Al8SbAs7 (F-43m), La_Al defect, an ordered alloy, on the 16e site with 4 As neighbours at a mean 2.48 Å, with the pure elements as reservoirs | r2SCAN with HSE06 band edges (remark: a lower state may be missing; not converged with the cell's size; not checked against measurements) | formation energy with the Fermi level at midgap: -0.18 eV | energetically most favorable charge state, Fermi level halfway between VBM and CBM: 0.00 e
amorphous oxide of In and Zn in the atomic ratio 1:2, In atom (bonded to 5 O; to 4 O without the defect; 2.98 Å from the defect) at an O vacancy holding one H (charge +1; as H on metal; the missing O was bonded to 1 In and 3 Zn; nearest metals Zn at 1.9 Å, Zn at 1.9 Å, In at 2.4 Å, Zn at 2.8 Å and In at 3.0 Å) | r2SCAN (remark: not checked against measurements; a learned potential made the glass; includes a lasting rearrangement of the glass; without the cell's charged background, about 0.2 eV higher per unit of positive charge; with the core hole its sign may differ) | In 1s binding energy shift in the initial-state approximation, relative to the In mean in the pristine film: 0.02 eV | initial-state In 1s core-level shift (CLS) from the same atom's binding energy in the pristine structure: -0.13 eV
bare monoclinic ZrO2(-111), reaction Zr(tfac)* + Htfac(g) → Zr(tfac)2* + H* (on O) (tfac = trifluoroacetylacetonate) at a top Zr atom (originally bonded to 6 O), 1.33 nm² cell | RPBE//r2SCAN+rVV10 (remark: not checked against measurements; a state may be metastable) | reaction energy of ligand uptake: -0.19 eV
HfS2 (P-3m1) with Cl on 5.56% of the S sites (1.7×10²¹ cm⁻³), bulk layered crystal, periodic array of neutral dopants, at the undoped r2SCAN+rVV10 lattice, no spin-orbit coupling | HSE06 on r2SCAN+rVV10 geometries (remark: this method missed its lab check) | optical effective mass of electrons m*_opt: 0.714 m_0 | bare plasma energy: 1.79 eV
B1 MgO, V_Mg–Al_Mg complex, charge +1, spin 1, about C2v symmetry, nucleus: Mg with 6 O at 2.04 to 2.15 Å, 2.15 Å from the atom with the most spin, mean of 4 alike | PBEsol on HSE06 geometries (remark: the isotropic part lacks core polarization) | ²⁵Mg isotropic hyperfine coupling constant: 1.11 MHz | ²⁵Mg axial hyperfine parameter b (A∥ = a + 2b): -0.04 MHz
Si dangling bond (backed by one Ge, one O and one Si) with As in place of the Si near the interface of HfO2/SiO2 on Si0.5Ge0.5(001) strained to Si, 0.6 Å into the Si0.5Ge0.5 from interface 1, the upper (001) face of Si0.5Ge0.5 against SiO2 | r2SCAN (remark: one site in one model; not checked against measurements) | passivation reaction energy (negative if exothermic) exchanging atoms with grey As and Si (Fermi level at mid-gap of Si0.5Ge0.5): 0.01 eV
reconstructed C54 TiSi2(001) slab with 7.7 S per nm² adsorbed, 1.57 nm² cell | rev-vdW-DF2//r2SCAN+rVV10 (remark: a rebuilt layer, which a real surface needn't reach) | E_vac − EF: 4.76 eV | work function change relative to the unmodified surface: 0.18 eV
zinc-blende GaP (F-43m), Hf on Ga's site, charge 0, spin 1/2, about D2 symmetry, nucleus: Hf with 4 P at 2.49 Å, part of the defect and with the most spin | r2SCAN on HSE06 geometries (remark: hardly checked against measurements for such a metal; the orbital term is left out, and may be large; the isotropic part lacks core polarization) | isotropic component of the ¹⁷⁷Hf hyperfine tensor: 15.2 MHz | dipolar ¹⁷⁷Hf hyperfine coupling constant T (A∥ = a_iso + 2T): 6.48 MHz
polar orthorhombic (Pca21) ZrO2 with Nb on 6.25% of the cation sites and N on 3.12% of the anion sites, stress-free, one quasi-random Zr30Nb2O62N2 cell, uniform polarization reversal with the polar and spacer layers swapping roles | PBEsol (remark: not checked against measurements; another path to the same state is lower) | energy barrier to polarisation reversal, ΔEb: 97.4 meV per formula unit
amorphous In-Ga oxide (In:Ga = 1:2), Ga atom (bonded to 4 O; 3.83 Å from the defect) at an O vacancy (charge 0; the missing O was bonded to 1 In and 2 Ga; nearest metals In at 1.6 Å, Ga at 1.7 Å, Ga at 2.4 Å, Ga at 3.2 Å and Ga at 3.7 Å) | r2SCAN (remark: such values missed their lab check; a learned potential made the glass) | nuclear quadrupole coupling constant C_Q of ⁷¹Ga: -10.0 MHz | EFG asymmetry parameter η: 0.70
Si2Cl6 on Si-terminated IrSi(011) (cell axes b < a < c) pre-covered with 7.6 Cl/nm², 1.57 nm² cell | optB88-vdW//rev-vdW-DF2 (remark: the same calculation in rev-vdW-DF2 missed its lab check on clean surfaces) | binding energy to the surface (negative if bound): -0.61 eV | ΔE_ads relative to the clean surface (positive = weaker adsorption): 0.11 eV
hexagonal La2O3 (P-3m1), Fe on La's site, net spin 6 μB at charge +1 and 5 μB at charge 0 | r2SCAN (remark: the spin is unsure; the host itself traps this carrier about as well; this method missed its lab check) | trap level Et − Ev (+/0): 0.06 eV | trap depth Ec − Et (+/0): 4.16 eV
baddeleyite-type HfO2, Lu_Hf–C_O complex, charge 0, spin 1/2, on the O site with 3 Hf at a mean 2.08 Å, about C1 symmetry, nucleus: O with 3 Hf at 2.04 to 2.13 Å, 2.72 Å from the atom with the most spin | HSE06 (remark: the sign means little, as η is near 1) | e²qQ/h for ¹⁷O: -0.78 MHz | EFG asymmetry parameter η: 0.95
beta-Si3N4, Si_N–Si_N complex, charge -2, on the N site with 3 Si at 1.73 to 1.74 Å, atom: Si with 3 Si at 2.15 to 2.20 Å, part of the defect | HSE06 ΔSCF on r2SCAN geometries (remark: such values missed their lab check; the frozen core may make Si's shifts 10 to 20% too large) | Si 2p BE shift vs. pristine crystal: -5.65 eV
clean, distorted cubic TaN(100) surface, surface N atom (bonded to 5 Ta, and to Si of the adsorbate; 0.1 Å above the adsorbate-free surface's top heavy atom) beside intact adsorbed Si(OEt)4, coverage 0.65 per nm² | PBEsol ΔSCF on r2SCAN+rVV10 geometries (remark: its lab check passed, but had no case like this; the thin slab distorts; the surface is metastable, as it has a lower form; the slab is probably too thin, so it may be 0.4 eV off) | binding energy of the N 1s photoemission line (zero at the Fermi level, calibrated using one measured line): 398.39 eV | XPS chemical shift of N 1s from the substrate component: -0.25 eV
isolated Ag(ads) on biaxially strained Ir(111) (ε = −3%, compressive) | r2SCAN+rVV10 (remark: not checked against measurements) | lowest hopping diffusion barrier: 0.095 eV
otherwise H-terminated diamond (111) surface, reaction H(g) + NH2* → NH* + H2(g) (abstraction by a radical) at a surface C atom, a neighbouring C bears H, 0.88 nm² cell | transition-state theory on HSE06-D3(BJ)//r2SCAN+rVV10 with a CCSD(T) cluster correction (remark: r2SCAN+rVV10 missed its lab check on barriers) | log10 of the rate in s⁻¹ per unoccupied site for gas-phase reactant at 1 Torr crossing the barrier at 700 °C: 2.3 | log10 of the rate in s⁻¹ per unoccupied site for gas-phase reactant at 1 Torr crossing the barrier at 900 °C: 2.8 | log10 of the rate in s⁻¹ per unoccupied site for gas-phase reactant at 1 Torr crossing the barrier at 1100 °C: 3.1
wurtzite GaN (P63mc), S_N–O_N complex, net spin 1 μB at charge +1 and 0 μB at charge 0 | DD-r2SCAN (remark: one charge is never the lowest (negative U); the pair isn't bound at some charges; such values missed their lab check) | structural relaxation energy of the q = +1 state from the atomic positions of the q = 0 state: 1.32 eV
hydroxylated (001) surface of anatase TiO2 with 4.7 terminal OH groups per nm², N atom (in C8H24N4Ta; bonded to 2 C and Ta; one of 4 alike) of the adsorbed product of the step O-H* + Ta(NMe2)5 → O-Ta(NMe2)4* + HNMe2, coverage 0.78 per nm² | HSE06 ΔSCF on r2SCAN+rVV10 geometries (remark: its lab check passed, but had no case like this; the real surface's full reconstruction is left out; the product may have lower forms) | EB(N 1s) (adsorbate-free surface E_vac = 0, calibrated to one experimental line): 403.71 eV
gaseous BH2(tBu), name: (tert-butyl)borane | G0W0@ωB97X-D3(BJ)//ωB97X-D3(BJ) | vertical ionization energy from occupied level 7 (counted from the HOMO, degenerate levels as one): 15.0 eV | vertical ionization energy from occupied level 8 (counted from the HOMO, degenerate levels as one): 15.2 eV | vertical ionization energy from occupied level 9 (counted from the HOMO, degenerate levels as one): 16.9 eV | vertical ionization energy from occupied level 10 (counted from the HOMO, degenerate levels as one): 19.1 eV
alpha-cristobalite SiO2 (101) surface carrying 4.9 × 10¹⁴ single silanols/cm², band of the Si-O stretch of OH bonded to Si (mixed with the motion of the slab's own bonds; the higher in wavenumber of 2 such; one mode per cell) at the reacting site before the step O-HfI3* + H2O → O-HfI2(OH)* + HI (earlier: HfI4 binds at O-H and loses I as HI), 1.6 nm² cell | PBEsol (remark: such values missed their lab check in r2SCAN+rVV10) | harmonic wavenumber: 973 cm⁻¹
monolayer GaSe on a polar monolayer of α-In2Se3-type Al2Se3, 1×1 on 1×1 cells, the polar layer strained to fit, the polar layer's dipole towards GaSe, which lies on its fourfold side | optB86b-vdW (remark: not checked against measurements) | electrostatic potential difference (top vacuum minus bottom vacuum): 1.666 V
SiH4 adsorbed on Si-terminated tetragonal MoSi2(112) precovered with 3.6 (Cp) per nm², 1.65 nm² cell | r2SCAN+rVV10//rev-vdW-DF2 (remark: the same calculation in rev-vdW-DF2 missed its lab check on clean surfaces; the search may have missed a lower arrangement of the layer) | binding energy to the surface (negative if bound): -0.22 eV
non-crystalline In–Ga–Zn oxide with [In]:[Ga]:[Zn] = 1:2:1, In atom (bonded to 6 O; 3.39 Å from the defect) at an O vacancy with one H 3.5 Å away (charge -1; as H on metal; the missing O was bonded to 1 In and 2 Ga; the metals nearest to the vacant site are In at 1.5 Å, Ga at 1.7 Å, In at 2.6 Å, Ga at 2.9 Å and Ga at 3.2 Å) | LAK on r2SCAN geometries (remark: such values missed their lab check, which had only other elements; a learned potential made the glass; metals trap two of the electrons, and in HSE06 such forms are almost never as stable as charge +1) | nuclear quadrupole interaction constant C_Q(¹¹⁵In): 234 MHz
aqueous conversion of [Bi(C6H4O7)(H2O)3]⁻ (distorted pentagonal pyramidal, singlet, ligand bound by 1 alcohol O and 2 carboxyl O) to [Bi(C6H4O7)(H2O)4]⁻ (pentagonal bipyramidal, singlet, ligand bound by 1 alcohol O and 2 carboxyl O), balanced by liquid water; ligand, in any protonation state: citrate | PBE0-D3(BJ)/SMD//B3LYP-D4 with no outer waters (remark: not checked against measurements) | standard ΔG at 25 °C: 10.0 kJ/mol
polar orthorhombic (Pca21) Hf0.5Zr0.5O2 with Y on 6.25% of the cation sites and Cl on 3.12% of the anion sites, stress-free, one quasi-random Hf15Zr15Y2O62Cl2 cell | r2SCAN+rVV10 (remark: not checked against measurements) | average ion-clamped dielectric constant ε∞: 4.89
Ti2N (P42/mnm), In_N defect, rich limits set by the pure elements or spontaneous vacancies, ignoring other compounds | r2SCAN (remark: not checked against measurements) | dissolution energy of In from bulk In (Ti-rich): 5.83 eV | dissolution energy of In from bulk In (N-rich): 10.24 eV
wurtzite AlN, Hf_Al–Ca_Al complex, charge +1, spin 1/2, about C1 symmetry, nucleus: Al with 4 N at 1.85 to 1.94 Å, 1.94 Å from the atom with the most spin | DD-PBE0 on HSE06 geometries (remark: the isotropic part lacks core polarization) | a_iso(²⁷Al): -20.4 MHz | b(²⁷Al) = (A∥ − A_iso)/2: 0.88 MHz
Ru(CH3)Cp(CO)2 adsorbed on Ru(0001) precovered with 1.9 (Cp) per nm², 1.59 nm² cell | RPBE//rev-vdW-DF2 (remark: the same calculation in rev-vdW-DF2 missed its lab check on clean surfaces) | binding energy to the surface (negative if bound): 0.12 eV
gaseous As(OEt)2, name: diethoxoarsenic | binary-encounter-Bethe (BEB) theory on G0W0 levels//ωB97X-D3(BJ) (remark: not checked against measurements) | 50 eV total electron ionisation (EI) cross-section: 17.9 Å² | 70 eV total electron ionisation (EI) cross-section: 19.0 Å² | 100 eV total electron ionisation (EI) cross-section: 18.6 Å² | 200 eV total electron ionisation (EI) cross-section: 14.9 Å² | 500 eV total electron ionisation (EI) cross-section: 8.78 Å² | 1000 eV total electron ionisation (EI) cross-section: 5.33 Å²
non-crystalline In–Ga–Zn oxide with [In]:[Ga]:[Zn] = 1:3:6, Ga atom (neighbours O at 1.86, 1.86, 1.87 and 1.90 Å; nearest metal Zn at 2.76 Å; 1.98 Å from the defect) at an O vacancy (charge +2; the missing O was bonded to 2 Ga and 1 Zn; nearest metals Ga at 2.0 Å, Zn at 2.5 Å, Zn at 3.1 Å, Ga at 3.2 Å and Zn at 3.4 Å) | LAK on r2SCAN geometries (remark: such values missed their lab check; a learned potential made the glass; includes a lasting rearrangement of the glass) | nuclear quadrupole coupling constant C_Q of ⁷¹Ga: 28.8 MHz | EFG asymmetry parameter η: 0.34
Mo(110) slab with a p(2×1) array of O adatoms in threefold-coordinated hollows (½ monolayer), Cl atom (in Cl4Ta; bonded to Ta, and to 2 Mo of the surface) of reacted TaCl5 (split into Cl4Ta (on Mo and O) and Cl (on Mo)), coverage 0.89 per nm² | RPBE ΔSCF on r2SCAN+rVV10 geometries (remark: not checked against measurements; other products may be lower) | ΔEB(Cl 2p3/2) + Φ(adsorbate-free surface), relative to the average over 5 Cl bonded to Ta in gaseous TaCl5: -1.97 eV